C6HN2OS4 (Fdd2, No. 43) by r2SCAN+rVV10 → Fermi-level density of states 0.29 per eV per atom